First-principles data

Q: What does harmonic transition-state theory on RPBE//rev-vdW-DF2 give for Mo(CO)4(a) → Mo(CO)3(a) + CO(a) on the molybdenum (111) surface?
A: The log10 k_fwd (s⁻¹) at 200 °C is 12.9, the log10 k_fwd (s⁻¹) at 300 °C is 12.9, the log10 k_fwd (s⁻¹) at 400 °C is 12.9 and the log10 of the backward rate constant in site⁻¹ s⁻¹ at 300 °C and unit coverages is 5.8.

Task: estimate the harmonic transition-state theory on optB88-vdW//rev-vdW-DF2 result for CH3CH2C(C)(O)CHCC(a) → CH3CH2C(C)O(a) + CHCC(a) on the ruthenium (10-15) surface (remark: the same calculation in rev-vdW-DF2 missed its lab check on barriers).
Answer: log10 k_fwd (s⁻¹) at 200 °C 5.0, log10 k_fwd (s⁻¹) at 300 °C 6.5, log10 k_fwd (s⁻¹) at 400 °C 7.6 and log10 of the backward rate constant in site⁻¹ s⁻¹ at 300 °C and unit coverages 0.7

Task: estimate the harmonic transition-state theory on r2SCAN+rVV10//rev-vdW-DF2 result for Ir(CH2CHCH2)(CO)2(a) → Ir(CH2CHCH2)(CO)(a) + CO(a) on the iridium (111) surface (remark: the same calculation in rev-vdW-DF2 missed its lab check on barriers).
Answer: log10 k_fwd (s⁻¹) at 200 °C 10.3, log10 k_fwd (s⁻¹) at 300 °C 10.8, log10 k_fwd (s⁻¹) at 400 °C 11.1 and log10 of the backward rate constant in site⁻¹ s⁻¹ at 300 °C and unit coverages 7.2

Task: estimate the harmonic transition-state theory on RPBE//rev-vdW-DF2 result for RhO(CH2CHCHCH2)(a) → RhO(a) + CH2CHCHCH2(a) on the rhodium (211) surface.
Answer: log10 k_fwd (s⁻¹) at 200 °C 10.5, log10 k_fwd (s⁻¹) at 300 °C 11.0, log10 k_fwd (s⁻¹) at 400 °C 11.4 and log10 of the backward rate constant in site⁻¹ s⁻¹ at 300 °C and unit coverages 5.3